Simulation summary

Crystal & System & Functional & Remark & Result \\
\hline
amorphous Ga-Zn oxide (Ga:Zn = 2:1) & Zn atom (bonded to 3 O; to 4 O without the defect; 2.57 Å from the defect) at an O vacancy (charge 0; the missing O was bonded to 2 Ga and 2 Zn; nearest metals Ga at 1.6 Å, Ga at 1.8 Å, Zn at 2.5 Å, Zn at 2.6 Å and Zn at 2.8 Å) & HSE06 on r²SCAN geometries & such values missed their lab check; a learned potential made the glass & nuclear quadrupole coupling constant C_Q of ⁶⁷Zn 54.9 MHz \\
amorphous Ga-Zn oxide (Ga:Zn = 1:2) & Zn atom (bonded to 4 O; 3.99 Å from the defect) at interstitial H (charge -1; as H on metal; nearest metals Zn at 1.6 Å, Zn at 1.8 Å, Ga at 3.2 Å, Ga at 3.4 Å and Zn at 3.5 Å) & r²SCAN & such values missed their lab check; a learned potential made the glass; usually not the lowest form at this charge; includes a lasting rearrangement of the glass & nuclear quadrupole coupling constant C_Q of ⁶⁷Zn 27.4 MHz; ηQ 0.69 \\
a-In-Zn-O (cation ratio In:Zn = 1:3) & Zn atom (bonded to 4 O; to 5 O without the defect; 2.47 Å from the defect) at an O vacancy (charge +2; the missing O was bonded to 2 In and 2 Zn; nearest metals In at 2.4 Å, In at 2.5 Å, Zn at 2.5 Å, Zn at 2.9 Å and Zn at 2.9 Å) & HSE06 on r²SCAN geometries & such values missed their lab check; a learned potential made the glass; the sign means little, as η is near 1 & nuclear quadrupole coupling constant C_Q of ⁶⁷Zn 12.3 MHz \\
amorphous In-Ga-Zn-O (In:Ga:Zn = 2:1:3) & Zn atom (bonded to 4 O; 2.25 Å from the defect) at two interstitial H from a split H2 (charge 0; as one H on metal and a hydroxyl; the metals nearest to either H are Zn at 1.7 Å, Zn at 1.8 Å, Zn at 2.2 Å, In at 2.6 Å and In at 2.8 Å) & r²SCAN & such values missed their lab check; a learned potential made the glass & nuclear quadrupole coupling constant C_Q of ⁶⁷Zn 14.5 MHz; ηQ 0.46 \\